First-principles data

Calculations on Ba2CaPbTi4O12 (I4/mmm, No. 139) with LDA+U (remark: doubtful) yield a hole effective mass (harmonic mean over directions) of 1.214 mₑ.
With rev-vdW-DF2, we obtain for GeSb2Se2Te2 (R3m, No. 160) a hole effective mass (harmonic mean over directions) of 0.224 mₑ.
Calculations on Ba2ZrTiO6 (P4mm, No. 99) with PBEsol (remark: doubtful) yield a hole effective mass (harmonic mean over directions) of 1.237 mₑ.
With LDA, we obtain for SiSe2 (Fdd2, No. 43) a hole effective mass (harmonic mean over directions) of 1.842 mₑ.
With r2SCAN, we obtain for HfTiNi2Sn2 (Pmn21, No. 31) a hole effective mass (harmonic mean over directions) of 0.681 mₑ, a G_H of 80.87 GPa, a VRH-averaged elastic modulus E of 202.7 GPa, a VRH Poisson's ratio of 0.254 and a v_L (polycrystal) of 5.229 km s⁻¹.
With r2SCAN, we obtain for BiSb3Se4Te2 (Pm, No. 6) a hole effective mass (harmonic mean over directions) of 0.119 mₑ.
Calculations on SnSSe (Pmn21) with PBE+D3(BJ) (remark: doubtful) yield a hole effective mass (harmonic mean over directions) of 0.597 mₑ.
Calculations on a sheet of rhombohedral CrCl3 (R-3) (2 layers) with r2SCAN+rVV10 yield a hole effective mass (harmonic mean over directions) of 2.561 mₑ and a maximum spin magnetic moment on a single atom of 2.954 μB.
Calculations on a sheet of WSSe (P-3m1) (3 layers) with r2SCAN yield a hole effective mass (harmonic mean over directions) of 0.653 mₑ.
Calculations on TiWO5 (Pmn21, No. 31) with revPBE yield a hole effective mass (harmonic mean over directions) of 2.397 mₑ.
With PBE, we obtain for BaSrZrSnO6 (Pmmm, No. 47) (remark: doubtful) a hole effective mass (harmonic mean over directions) of 1.185 mₑ.
With LDA, we obtain for MnNiAs2O6 (R3m, No. 160) (remark: doubtful) a hole effective mass (harmonic mean over directions) of 0.553 mₑ.
Calculations on β-HfNI with PBE+D3(BJ) yield a hole effective mass (harmonic mean over directions) of 0.538 mₑ.
Calculations on GeCSi2O8 (P3) with PBEsol yield a hole effective mass (harmonic mean over directions) of 1.950 mₑ.
With r2SCAN, we obtain for In6P4SbAs (Cm, No. 8) a hole effective mass (harmonic mean over directions) of 0.102 mₑ and a formation energy referenced to the Imm2 phases of In3P2As and In3P2Sb of 3.902 meV per atom.
Calculations on Cs2PbSnI5Cl (Pmmm, No. 47) with PBE yield a hole effective mass (harmonic mean over directions) of 0.110 mₑ.